hydroxylated monoclinic HfO2(001), with 7.6 bridging OH per nm², then modified (added HF: 0.9 per nm²), recoil ejection of HfF from the surface, center-of-mass impulse on HfF along the outward normal, with its Hf atom 1.90 Å below the highest atom and 6 Hf-O bonds to the substrate, cell area 1.06 nm², T = 0 K / HSE06 on r²SCAN geometries (remark: not checked against measurements) / frozen-fragment dissociation energy for loss of neutral HfF: 20.79 eV
reaction MoCp(CO)2(NO)* → Mo(cyclo[CCHCHCHCH])(CO)2(NO)* + H* on Mo(321) precovered with 6.6 CO per nm², 1.67 nm² of surface per periodic cell / harmonic transition-state theory on optB88-vdW//rev-vdW-DF2 (remark: the same calculation in rev-vdW-DF2 missed its lab check on clean surfaces' barriers; may be too fast, as any rise to the separated fragments isn't counted) / log10(k_f/s⁻¹) at 200 °C: -4.9 / log10(k_f/s⁻¹) at 300 °C: -1.9 / log10(k_f/s⁻¹) at 400 °C: 0.3 / decadic logarithm of the reactive sticking coefficient at 300 °C in the absence of blocking by the layer: 0.0